Formula	Case	Theory	Remark	Result
In-Ga-Zn oxide (amorphous, 10:1:1 metal atomic ratio)	Ga atom (bonded to 4 O at 1.83 to 1.89 Å), pristine structure from quench run 3	HSE06 on r2SCAN geometries	such values missed their lab check; a learned potential made the glass; the sign means little, as η is near 1	⁷¹Ga QCC (C_Q) 8.9 MHz
a parallel bilayer of WSe2 in AbA BcB stacking	at -4% biaxial strain, sites lettered from the bottom, anions in capitals	HSE06 on r2SCAN+rVV10 geometries	not checked against measurements	calculated band gap 1.79 eV
H interstitial in 2:2:1 (In:Ga:Zn) amorphous In-Ga-Zn oxide	168-atom supercell, sample 2, EF at the CBM, referenced to ½H2	DD-PBE0	a learned potential made the glass; not checked against measurements	lowest defect formation energy over all sites, charge state +1 -0.97 eV; formation energy E_f at the most favorable site for charge -1, with the -1 state restricted to the hydride -0.18 eV; formation energy of a hydroxyl with two nearby trapped electrons at the most stable site in charge state -1 -0.50 eV
H2O adsorbed on bare β-Mo2N(001)	coverage 0.69 per nm², intact	rev-vdW-DF2	the surface is metastable, as it has a lower form	d_min(O_ads-Mo_surf) 2.29 Å